Simulation summary

| Compound | Symmetry | System | Theory | Remark | Result | experimental value |
|---|---|---|---|---|---|---|
| ordered Sn0.4Ge0.6 | C2/m, No. 12 | - | PBE | - | unit-cell parameter a 14.34 Å; b-axis length 4.329 Å; c-axis lattice parameter 10.59 Å; theoretical density 5.277 g/cm³; mean NN distance 2.584 Å; conventional unit-cell parameter β 119.4 degrees | - |
| Cs3RbAu7Sn2 intermetallic | R3m, No. 160 | - | PET-OMat-S (machine-learned potential) | - | Voigt–Reuss–Hill shear modulus 11.07 GPa; E_Hill 29.78 GPa; maximum zone-centre phonon frequency ω_max of the modelled cell 163.6 cm⁻¹; alloy formation enthalpy from the R-3m parent compounds Cs4Au7Sn2 and Rb4Au7Sn2 1.318 meV per atom; ν (Hill average) 0.345; longitudinal wave velocity of the polycrystalline aggregate 2.389 km/s | - |
| SrBi2O6 (strontium bismuth oxide) | P-31m, No. 162 | point defect N_O, 1 out of 18 | r2SCAN | - | computed largest energy gap near the Fermi level 1.469 eV; computed HOMO-LUMO gap 1.469 eV | undoped SrBi2O6 (P-31m): optical gap 2.0 eV (diffuse reflectance) |
| zincblende gallium bismide(110) surface | F-43m, No. 216 | 13.4 Å thick film | RPBE | doubtful: it includes the strain energy of another functional's geometry | E_surf 0.21 J/m2 | - |